First-principles data

| formula | symmetry | case | theory | mean isomer shift against Ru metal [mm/s] |
|---|---|---|---|---|
| V6MnRu5 | Immm | 99Ru Mössbauer spectrum | r2SCAN meta-GGA | 0.09 |
| Ru<sub>3</sub>PtAl<sub>4</sub> | R-3m | 99Ru Mössbauer spectroscopy | r2SCAN meta-GGA | -0.46 |
| WMn<sub>8</sub>Ru<sub>3</sub> | P3m1 | 99Ru Mössbauer spectroscopy | r2SCAN meta-GGA | -0.18 |
| Ti<sub>2</sub>FeRu<sub>4</sub>RhB<sub>2</sub> | P2/m | 99Ru Mössbauer spectroscopy | r2SCAN meta-GGA | -0.11 |
| YTi<sub>4</sub>Ru<sub>5</sub> | P4/mmm | 99Ru Mössbauer spectroscopy | r2SCAN meta-GGA | 0.00 |
| CaLaRu<sub>2</sub>Si<sub>4</sub> | Pm | 99Ru Mössbauer spectroscopy | r2SCAN meta-GGA | -0.26 |
| V<sub>4</sub>Ru<sub>5</sub>Ir | C2/m | 99Ru Mössbauer spectroscopy | r2SCAN meta-GGA | 0.04 |
| TiRu5Ga4 | P4/mmm | 99Ru Mössbauer spectrum | r2SCAN meta-GGA | -0.47 |
| Y<sub>6</sub>Ru<sub>5</sub>Pt | Immm | 99Ru Mössbauer spectroscopy | r2SCAN meta-GGA | -0.21 |
| MoRu<sub>5</sub>Ga<sub>4</sub> | P4/mmm | 99Ru Mössbauer spectroscopy | r2SCAN meta-GGA | -0.46 |
| LuRu<sub>3</sub>O<sub>9</sub> | P2<sub>1</sub>/m | 99Ru Mössbauer spectroscopy | r2SCAN meta-GGA | 0.03 |
| NbRuSn | P-62m | 99Ru Mössbauer spectroscopy | r2SCAN meta-GGA | -0.34 |
| Y<sub>2</sub>Ru<sub>3</sub>Sn<sub>5</sub> | Ibam | 99Ru Mössbauer spectroscopy | r2SCAN meta-GGA | -0.60 |
| V<sub>4</sub>Ru<sub>5</sub>Cu | P4/mmm | 99Ru Mössbauer spectroscopy | r2SCAN meta-GGA | 0.01 |
| RbRu<sub>2</sub>(P<sub>2</sub>O<sub>7</sub>)<sub>2</sub> | P-1 | 99Ru Mössbauer spectroscopy | r2SCAN meta-GGA | -0.52 |
| Sc2VRu5B2 | P4/mbm | 99Ru Mössbauer spectrum | r2SCAN meta-GGA | -0.10 |
| Ru<sub>2</sub>CuZn | P4mm | 99Ru Mössbauer spectroscopy | r2SCAN meta-GGA | -0.08 |
| triclinic Ru3UTl2O12 | P1 | Mössbauer signal from 99Ru nuclei | r2SCAN meta-GGA | 0.10 |
| Ta2Ru3 | I4/mmm | 99Ru Mössbauer spectrum | r2SCAN meta-GGA | -0.12 |
| MgTa<sub>2</sub>Ru<sub>5</sub>B<sub>2</sub> | P4/mbm | 99Ru Mössbauer spectroscopy | r2SCAN meta-GGA | -0.19 |
| ordered Sr<sub>0.5</sub>Ca<sub>0.5</sub>RuSi<sub>2</sub> | Pm | 99Ru Mössbauer spectroscopy | r2SCAN meta-GGA | -0.28 |
| Y<sub>4</sub>Ru<sub>7</sub>Ge<sub>6</sub> | Im-3m | 99Ru Mössbauer spectroscopy | r2SCAN meta-GGA | -0.34 |
| Nb<sub>6</sub>MnRu<sub>5</sub> | Immm | 99Ru Mössbauer spectroscopy | r2SCAN meta-GGA | 0.05 |
| ZrTaRu<sub>2</sub>Si<sub>2</sub> | Pm | 99Ru Mössbauer spectroscopy | r2SCAN meta-GGA | -0.20 |